WO3 [P21/c], Br on O's site, on the 4e site with 2 W neighbours at a mean 1.97 Å, in the growth that favours it most, with chemical potentials relative to the elements of -1.08 eV for Br and -2.3 eV for O by r2SCAN with HSE06 band edges (remark: a lower state may be missing; the defect may not keep this charge in a larger cell; not checked against measurements) → E$_f$(q = +6, E$_F$ = E$_{VBM}$) -5.34 eV
Al$_7$BN$_8$ [Cm, no. 8], substitutional K on the Al site (K$_\text{Al}$), ordered alloy, Wyckoff 4b, NN: 4 N, d$_{avg}$ = 1.90 Å, growth limit of lowest defect formation energy, Δμ(K) = 0 eV, Δμ(Al) = -2.23 eV vs. elements by r2SCAN with HSE06 band edges + a polaron self-interaction correction (remark: a lower state may be missing; the host itself is unstable; the chemical potentials are unsure; not converged with the cell's size; not checked against measurements) → E$_f$(q = -1, E$_F$ = E$_{VBM}$) 7.63 eV